InGaZnO$_{4}$ in a low-density amorphous state at 4.75 g/cm³, O atom (neighbours Zn at 1.90 Å (which has 3 O), In at 2.09 Å (6 O), Zn at 2.10 Å (4 O), In at 2.47 Å (5 O); 3.44 Å from the defect) at an O vacancy (charge +1; the missing O was bonded to 1 In and 3 Zn; nearest metals In at 2.1 Å, Zn at 2.1 Å, Zn at 2.4 Å, Zn at 3.0 Å and Zn at 3.1 Å) | r²SCAN (remark: not checked against measurements; a learned potential made the glass; it may ionize in a larger cell; this form is never the stable one in HSE06) | ¹⁷O isotropic hyperfine coupling constant: -57.0 MHz | smallest-magnitude principal component of the oxygen-17 hyperfine interaction: -49.3 MHz | ¹⁷O hyperfine coupling A$_{yy}$ (intermediate-magnitude principal value): -49.5 MHz | oxygen-17 principal hyperfine parameter A of largest magnitude: -72.2 MHz